First-principles data

Within r2SCAN ΔSCF on r2SCAN+rVV10 geometries, a surface Ru atom (bonded to 9 Ru, and to Cl and Hf of the adsorbate; 0.1 Å above the adsorbate-free surface's top heavy atom; one of 2 alike) beside the adsorbed product of the step HfCl4 → HfCl3* + Cl* on bare Ru(0001) (coverage 0.99 per nm²) (remark: its lab check passed, but had no case like this; the product may have lower forms) is found to have an E_B(Ru 3d5/2) (E_F = 0, calibrated to one experimental line) of 279.72 eV, a Ru 3d5/2 core-level shift with respect to the substrate line of -0.27 eV, an initial-state contribution to the substrate-referenced ruthenium 3d5/2 binding-energy shift of -0.23 eV and a relaxation contribution to the Ru 3d5/2 chemical shift with respect to the substrate peak of -0.04 eV. Within r2SCAN ΔSCF on r2SCAN+rVV10 geometries, a surface Ru atom (bonded to 6 Al and 4 Ru, and to Cl and Mo of the adsorbate; 0.3 Å above the adsorbate-free surface's top heavy atom) beside reacted MoO2Cl2 (split into Cl2MoO (on Al and Ru) and O (on Al and Ru)) on RuAl(110) (clean surface) (coverage 1.00 per nm²) (remark: its lab check passed, but had no case like this; its calibration, in a metal, may not carry over; other products may be lower) is found to have an E_B(Ru 3d5/2) (E_F = 0, calibrated to one experimental line) of 279.17 eV. A Ru atom (bonded to 4 O) of intact adsorbed RuO4 on fluorinated (-111) surface of monoclinic HfO₂ with 18.3 F atoms per nm² (coverage 0.76 per nm²) was studied in r2SCAN ΔSCF on r2SCAN+rVV10 geometries (remark: its lab check passed, but had no case like this; the surface is metastable, as it has a lower form; its calibration, in a metal, may not carry over; a bond of the surface opens; less sure, as electrons probably drifted into a level that the hole pulls down; functionals disagree widely; less sure for a transition metal in a compound), where its Ru 3d5/2 binding energy (referenced to the vacuum level of the adsorbate-free surface, calibrated to one measured line) equals 295.33 eV. Within HSE06 ΔSCF on r2SCAN+rVV10 geometries, a Ru atom (in C2HO3Ru; bonded to 2 C and O, and to 2 O of the surface) of the adsorbed product of the step O-Ru(C5H5)(CO)2* + H2O → O-Ru(OH)(CO)2* + CpH (earlier: RuCpEt(CO)2 binds at O-H and loses Et as C2H6) on α-cristobalite SiO₂(101) surface with 4.9 single silanol groups per nm² (coverage 0.61 per nm²) (remark: its lab check passed, but had no case like this; its calibration, in a metal, may not carry over; the product may have lower forms; less sure for a transition metal in a compound) is found to have a Ru 3d5/2 binding energy (referenced to the vacuum level of the adsorbate-free surface, calibrated to one measured line) of 289.59 eV.